Simulation summary

When an Al atom (in C2H6Al; bonded to 2 C, and to 2 O of the surface) of the adsorbed product of the step O-H* + AlMe3 → O-AlMe2* + CH4 on OH-terminated bixbyite Y2O3(111) with a bridging OH density of 3.1 nm⁻² (0.52 nm⁻² coverage) is calculated with r2SCAN on r2SCAN+rVV10 geometries (remark: the product may have lower forms), the atoms-in-molecules (AIM) charge on Al in the ground state is 2.37 e, the Q_Bader of Al (final state, incl. core-hole charge) is 2.59 e and the increase in the adsorbate's Bader electron population with the core hole (an overestimate of the charge transfer) is 0.27.
We ran r²SCAN on Be on In's site next to Si on In's site in zinc-blende InP [F-43m] (charge 0, Cs symmetry, local vibrational mode: the 6th highest of 12 found about its light atoms) (remark: further local modes may be missing; the cell may be too small) and found that its harmonic vibrational frequency shift on substituting ³⁰Si for the defect's ²⁸Si is -0.7 cm⁻¹.
We ran optB88-vdW//rev-vdW-DF2 on the reaction Ti(CH3CH(CH3)O)4* → Ti(CH3CH(CH3)O)3(CH3C(CH3)O)* + H* on Si-terminated C54-TiSi2(111) precovered with 8.8 Si per nm² (A = 1.82 nm²) (remark: the same calculation in rev-vdW-DF2 missed its lab check on clean surfaces' barriers; the barrier may be too high, as the path starts above the reactants' lowest state; the search may have missed a lower arrangement of the layer; it binds differently on the clean surface) and found that its transition-state destabilization relative to the clean surface, both energies referenced to the gas (positive = less stable) is 0.72 eV.
We ran r2SCAN + T-matrix and Boltzmann transport on Ga_Si in β-Si3N4 (neutral spin-1/2 center, direction-averaged) (remark: this method missed its lab check; leaves out scattering by the defect's spin or reorientation; may not be converged in the phonon mesh; this method makes the pure crystal's conductivity far too high; sensitive to a small gap between the defect's levels) and found that its lattice thermal conductivity at room temperature for a defect concentration of 1 × 10¹⁷ cm⁻³ is 204 W/m·K, its lattice thermal conductivity at room temperature for a defect concentration of 1 × 10¹⁸ cm⁻³ is 198 W/m·K, its κ_ph (T = 300 K, n_def = 1 × 10¹⁹ cm⁻³) is 161 W/m·K, its κ_ph (T = 300 K, N_def = 1 × 10²⁰ cm⁻³) is 81.0 W/m·K and its lattice thermal conductivity κ_L (300 K, 1e21 defects/cm³) is 31.6 W/m·K.
We ran PBEsol on the band of the antisymmetric C-H stretch of CH3 bonded to O (4 modes per cell) at the reacting site after the step O-Hf(OMe)3* + H2S → O-Hf(OMe)2(SH)* + MeOH (earlier: Hf(OMe)4 monomer binds at O-H and loses OMe as MeOH) on α-cristobalite SiO2(101) with 4.9 single silanols per nm² (1.6 nm² cell) (remark: not checked against measurements; the product may have lower forms) and found that its IR band intensity per simulation cell (electric field along the surface normal) is 17 km/mol.
When CH2CCH on the (100) surface of rhodium is calculated with rev-vdW-DF2, the total net Bader charge summed over the adsorbate atoms is -0.34 e, the adsorption-induced work function change at a coverage of one adsorbate per 1.16 nm² is -0.35 eV and the wavenumber of the stiffest harmonic adsorbate mode is 3082 cm⁻¹.
We ran RPBE//rev-vdW-DF2 on Ru(EtCp)(dmpd) adsorbed on Ru(10-15) precovered with 5.9 NH per nm² (1.69 nm² cell, dmpd: 2,4-dimethylpentadienyl) (remark: the same calculation in rev-vdW-DF2 missed its lab check on clean surfaces; the layer rearranges into a higher form than its reference, and a lower one may exist; the search may have missed a lower arrangement of the layer) and found that its surface binding energy of the adsorbate, E_b (negative if bound) is 0.65 eV and its adsorption energy difference from the bare surface (positive if weaker) is 2.19 eV.
When the Mo(110)/wz-Al0.67Sc0.33N(0001)/Mo(110) heterostructure under short-circuit conditions (8 cation planes thick, ordered alloy with zigzag chains of the rarer cation, bcc Mo strained to fit the film, single domain, with Ga in place of all the outermost cations at its top interface, at the top electrode) is calculated with LDA on r2SCAN+rVV10 geometries (remark: the same calculation in r2SCAN+rVV10 missed its lab check; an interface reacted; includes any change in the interface's bonding), the electron barrier with polarization pointing away from the electrode minus that with it pointing toward the electrode is -1.25 eV.
When the band of the Si-O stretch of O bonded to three Mg and Si (mixed with the symmetric Mg-O stretch of O bonded to three Mg and Si; one mode per cell) at the reacting site after the step O-H* + SiMe3(NMe2) → O-SiMe3* + HNMe2 on hydroxylated MgO(111) surface (13.1 bridging OH/nm²) (simulation cell of 0.9 nm²) is calculated with PBEsol (remark: the product may have lower forms), the mean length of the bonds involved in the stretch is 1.630 Å.
When the Cl_C-As_Si associate in 4H-SiC (4H polytype, charge +1, spin 1/2, on the hexagonal site of C and the hexagonal site of Si, about Cs symmetry, nucleus: Cl with 3 Si at 2.20 to 2.45 Å, part of the defect, 2.45 Å from the atom with the most spin) is calculated with PBEsol on HSE06 geometries (remark: the isotropic part lacks core polarization; in a test radical the isotropic part was over 25% off the all-electron value), the ³⁵Cl isotropic hyperfine coupling constant is 78.5 MHz and the anisotropic ³⁵Cl hyperfine parameter b (A∥ = a + 2b) is 2.19 MHz.
We ran r²SCAN on a Zn atom (bonded to 4 O; 3.10 Å from the defect) at interstitial H (charge -1; as a hydroxyl; nearest metals Zn at 2.4 Å, Zn at 2.5 Å, Zn at 2.7 Å, Zn at 2.8 Å and Zn at 2.8 Å) in amorphous oxide of In and Zn in the atomic ratio 1:5 (remark: such values missed their lab check; a learned potential made the glass; it may ionize in a larger cell; metals trap two of the electrons, and in HSE06 such forms are almost never as stable as charge +1) and found that its ⁶⁷Zn C_Q is 19.9 MHz and its electric field gradient asymmetry parameter is 0.88.
We ran transition-state theory on r2SCAN+rVV10 on one Sb adatom at the triangular-microfaceted B step of the Ir(111) surface (remark: this method missed its lab check on barriers; the program warned about an electronic state) and found that its single-path rate of adatom descent at the step via the hopping mechanism at 25 °C is 82 s⁻¹, its single-path rate of adatom descent at the step via the hopping mechanism at 100 °C is 10000 s⁻¹, its single-path rate of adatom descent at the step via the hopping mechanism at 250 °C is 2.5e+06 s⁻¹ and its single-path rate of adatom descent at the step via the hopping mechanism at 400 °C is 5.3e+07 s⁻¹.
When Rh(Me-amd)(CO)2(g) + CH3(g) → Rh(CH3NC(CH3)NCH2)(CO)2(g) + CH4(g) (Me-amd: N,N'-dimethylacetamidinate) is calculated with transition-state theory with Eckart tunneling on PBE0-D3(BJ)//ωB97X-D3(BJ) (remark: not checked against measurements), the log₁₀ of the second-order rate constant (cm³ molecule⁻¹ s⁻¹) in the infinite-pressure limit at 100 °C is -15.0, the log₁₀ of the second-order rate constant (cm³ molecule⁻¹ s⁻¹) in the infinite-pressure limit at 200 °C is -14.7, the log₁₀ of the second-order rate constant (cm³ molecule⁻¹ s⁻¹) in the infinite-pressure limit at 300 °C is -14.4 and the log₁₀ of the second-order rate constant (cm³ molecule⁻¹ s⁻¹) in the infinite-pressure limit at 400 °C is -14.2.
We ran r²SCAN on VN [Fm-3m] (stretched along [111], otherwise unconstrained) (remark: this method missed its lab check; in r2SCAN the structure is unstable, or nearly so, even before it's strained; another distortion may set in much earlier; earlier instabilities weren't tested) and found that its ideal tensile strength (first maximum of the true stress) is 114.5 GPa and its ideal strength to Young's modulus ratio is 0.294.
We ran r²SCAN on a vacant Si site near the interface between a SiO2 overlayer and Si0.75Ge0.25(110) constrained to the in-plane lattice of Si (distance 0.8 Å into Si0.75Ge0.25 from interface 2, 1 O + 3 Si coordinated site, E_F at VBM of Si0.75Ge0.25, elemental Si reference) (remark: one site in one model; includes a wider rearrangement of the stack; not converged with the cell's size; not checked against measurements) and found that its defect formation energy in charge state 0 is 2.22 eV.
When the scission by aqueous HF2⁻ of the Sn–N bond in a SnF3-NHSn(OH)3 cluster modeling the oxidized surface of tin nitride (3 extra explicit H2O, [etchant] = 1 M, incoming ligand coordinates to the metal first) is calculated with ωB97M-V/SMD//B3LYP-D4 (remark: this method missed its lab check; includes the metal's uptake of water; the metal may hold too few waters; forms with a further bridge, which can be much lower, were left out), the G(product complex) − G(separated reactants) at 25 °C is -254.1 kJ/mol.
When Co_Al in Al7BN8 [Cm] (ordered alloy, 4b site with 4 N nearest neighbors at an average distance of 1.90 Å, chemical potentials set to those of the pure elements) is calculated with r2SCAN with HSE06 band edges (remark: not checked against measurements), the ΔH_f (E_F = E_VBM + E_g/2) is 4.20 eV and the q minimizing the formation energy E_f(q) at E_F = E_g/2 above the VBM is -1 e.
When Au on Rh's site in RhAl [Pm-3m] (rich limits set by the pure elements or spontaneous vacancies, ignoring other compounds) is calculated with r²SCAN (remark: not checked against measurements), the defect formation energy of dissolved Au, Rh-rich chemical potentials, bulk Au reference is 2.35 eV and the defect formation energy of dissolved Au, Al-rich chemical potentials, bulk Au reference is 0.57 eV.
When Ni hopping between interstitial positions in fluorite CaF2 (path: the lowest for long-range travel, charge +2) is calculated with PBEsol (remark: a rival form or path lies close; the supercell may bias an open shell's anisotropy; not checked against measurements), the lowest eigenvalue of the saddle-point elastic dipole tensor relative to the orientation-averaged ground state (positive for lattice expansion) is 0.3 eV, the intermediate principal value of the saddle-point elastic dipole tensor relative to the orientation-averaged ground state (positive = expansive) is 4.9 eV and the highest principal value of the activation elastic dipole tensor (saddle point minus orientation-averaged ground state, positive for expansion) is 14.4 eV.
We ran LDA on r2SCAN+rVV10 geometries on a freestanding anatase-phase (I41/amd) TiO2 nanosheet with (100) faces and 8 cation layers ((2×1) cell, 4 NH3(ads)/72 Å² on each side) (remark: not checked against measurements; these methods wrongly put other TiO2 phases below rutile) and found that its energy relative to bulk rutile (P42/mnm) and isolated NH3 at 0 K is -40.5 meV per cation and its energy of the bulk counterpart above bulk rutile (P42/mnm) is -35.8 meV per cation.
When Ta substituting for Al at the Σ3 (111)[1-10] symmetric tilt grain boundary in CsCl-type NiAl (solute coverage of 7.04 nm⁻²) is calculated with r2SCAN + Landauer transport (remark: this method missed its lab check on pure metals' clean boundaries; may not be converged), the excess specific resistance relative to the clean boundary is 1.91 fΩ m², the specific resistance is 2.61 fΩ m², the mean probability of electron backscattering at the interface is 73.8 % and the area-normalized Landauer conductance is 0.2827 ×10¹⁵ S/m².
When the Ga_i-Mg_Ga associate in monoclinic Ga2O3 (charge +1, spin 1/2, on the Ga site with 6 O at a mean 2.00 Å, about C1 symmetry, nucleus: O with 3 Ga at 1.85 to 1.97 Å, 2.94 Å from the atom with the most spin) is calculated with PBEsol on HSE06 geometries (remark: this charge is never the stable one), the a_iso(¹⁷O) is -79.2 MHz, the anisotropic ¹⁷O hyperfine coupling constant b (A∥ = a + 2b) is -10.4 MHz, the oxygen-17 quadrupole coupling constant (QCC) is 5.68 MHz and the site spin magnetisation (Voronoi-cell integration) is 0.075 electrons.
We ran r2SCAN ΔSCF on HSE06 geometries on an O atom (bonded to 1 H at 0.99 Å, 1 Zn at 1.97 Å and 1 In at 2.16 Å; bonded to the added H; 6.3 Å into the amorphous InGaZn4O7 from the interface) at N on O's site with added H (charge +3; spin moment 1 μB; 5.8 Å into the amorphous InGaZn4O7 from the interface) in a stack of non-crystalline Al2O3 layer over a non-crystalline InGaZn4O7 underlayer (remark: atoms' shifts narrowly missed their lab check; one small model of the interface; the mean of any spin-split line; includes a wider rearrangement of the stack; atoms move off their sites) and found that its ΔBE(O 1s) vs. the interior mean of defect-free amorphous InGaZn4O7 is 1.81 eV.
When HCOOH on an aminated monoclinic HfO2(001) slab with 3.8 bridging NH2 and 3.8 bridging OH per nm² (coverage 0.95 per nm², reacted: split into CHO2 (on Hf) and H (on N), 1 O-H bond opened) is calculated with HSE06-D3//r2SCAN+rVV10 (remark: not checked against measurements; the surface is metastable, as it has a lower form; other products may be lower), the adsorption energy of the reacted state relative to the gas-phase molecule (negative if exothermic) is -1.64 eV.
We ran HSE06 on interstitial H in amorphous In2O3 (in cells of 150 atoms) (mean over samples) (remark: a learned potential made the glass; the activation energy is too high, to judge by measurements on In-Ga-Zn oxides) and found that its percolation barrier for migration, referenced to the deepest site, charge +1 is 1.36 eV.
We ran r²SCAN on an O atom (bonded to 2 In and 2 Zn; 3.21 Å from the defect) at an O vacancy holding one H (charge -1; as H on metal; the missing O was bonded to 3 In; nearest metals In at 1.9 Å, In at 2.0 Å, In at 2.7 Å, Zn at 3.0 Å and Zn at 3.1 Å) in amorphous oxide of In and Zn in the atomic ratio 2:1 (remark: such values missed their lab check; a learned potential made the glass; it may ionize in a larger cell; metals trap two of the electrons, and in HSE06 such forms are almost never as stable as charge +1) and found that its C_Q (e²qQ/h) of ¹⁷O is -3.04 MHz and its electric field gradient asymmetry parameter is 0.58.
We ran HSE06 (partly with r2SCAN force constants) + T-matrix on interstitial B in wurtzite GaN [P63mc] (charge +3) (remark: not checked against measurements; the defect's scattering is probably a little low; a charged defect's resonance can depend on the cell's size; from a small supercell, whose images affect the defect strongly) and found that its first (lowest) phonon-scattering resonance frequency, from phase shifts, whether sharp or broad is 2.2 THz.
When the SiH2CH3 adsorbate on the Si termination of CoSi2(111) with an existing CH2CHCH2 adlayer (6.3 CH2CHCH2 nm⁻²) (A = 1.12 nm²) is calculated with rev-vdW-DF2 (remark: the surface itself rearranges; the layer rearranges into a higher form than its reference, and a lower one may exist; the search may have missed a lower arrangement of the layer), the total net Bader charge summed over the adsorbate atoms is -0.05 e, the change in work function due to adsorption is -0.04 eV and the wavenumber of the stiffest harmonic adsorbate mode is 3059 cm⁻¹.
We ran HSE06-D3(BJ)//r2SCAN+rVV10 on the etch step (*Ge)(*GeH)2Ge(NH2) + HCl(g) → (*Ge)(*GeH)GeCl(NH2) + *GeH2 (HCl breaking the Ge-Ge chain bond) on H-Ge(110) surface with each top Ge atom singly terminated (in-plane cell area of 1.36 nm²) (remark: its k-points omit Γ, so the gap may be too wide) and found that its computed band gap of the thin slab before the reaction step, including surface states is 2.47 eV, its vacuum-referenced highest occupied eigenvalue of the slab prior to the step is -5.24 eV, its pre-reaction lowest unoccupied energy level of the slab with respect to vacuum is -2.77 eV, its computed band gap of the thin slab at the transition state, including surface states is 2.20 eV and its computed energy gap E_g of the thin slab with its surface states after reaction, before product desorption is 2.29 eV.
We ran transition-state theory on PBEsol with r2SCAN+rVV10's prefactor on a single H adatom on clean AlN(10-10) (remark: the same calculation in r2SCAN+rVV10 missed its lab check on barriers) and found that its per-path rate constant for hopping in the lowest-barrier direction at 25 °C is 1.1e-10 s⁻¹, its per-path rate constant for hopping in the lowest-barrier direction at 100 °C is 5.3e-06 s⁻¹, its per-path rate constant for hopping in the lowest-barrier direction at 250 °C is 1.2 s⁻¹ and its per-path rate constant for hopping in the lowest-barrier direction at 400 °C is 1200 s⁻¹.
We ran HSE06 on As on O's site in monoclinic ZrO2 [P21/c] (on the O site with 3 Zr neighbours at a mean 2.09 Å, net spin 1 μB at charge +6 and 0 μB at charge +5, in a metastable form at charge +5) (remark: it has rearranged away from the named sites; one charge is never the lowest (negative U); an unsure charge correction; the host also self-traps holes; such barriers missed their lab check, and real ones can be far lower) and found that its classical thermal barrier for hole capture from the 1D configuration-coordinate model, starting charge state +5 is 0.01 eV and its nonradiative hole capture barrier in the Marcus approximation, charge state +5 before capture is 0.02 eV.
When the gas-phase protolysis Nb(OH)3F2 + H2O → Nb(OH)4F + HF is calculated with ωB97X-D3(BJ), the reaction entropy ΔS_r (298 K, 1 bar) is -16.4 J/(mol K) and the zero-point energy difference (products minus reactants) is -2.9 kJ/mol.